{"formula": "monoclinic Ni2PdPt6", "sg": "C2/m, monoclinic", "xc": "DFT (r2SCAN)", "net magnetic moment μ [μ_B/atom]": 0.00}